Q: What does PBEsol on r²SCAN geometries give for Rh on Cu's site in amorphous Cu50Ta50 (mean over sites) (remark: not checked against measurements; a learned potential made the glass; only 2 sites gave a value; sites were chosen for an easy hop of the host's atom)?
A: The binding energy to a neighboring Cu vacancy (positive = attractive) is 0.03 eV and the activation barrier for a jump into an adjacent vacant Cu site is 0.76 eV.

Task: estimate the PBEsol on r²SCAN geometries result for substitutional molybdenum on an copper site in a-Cu50Ta50 (mean over sites) (remark: not checked against measurements; a learned potential made the glass; some hops differ from the host atom's; only 2 sites gave a value; sites were chosen for an easy hop of the host's atom).
Answer: binding energy to a neighboring Cu vacancy (positive = attractive) 0.33 eV

Q: What does DFT-r2SCAN give for Mg on Cu's site in amorphous Cu50Ta50 (mean over sites) (remark: not checked against measurements; a learned potential made the glass; only 2 sites gave a value; sites were chosen for an easy hop of the host's atom)?
A: The binding energy to a neighboring Cu vacancy (positive = attractive) is 0.26 eV.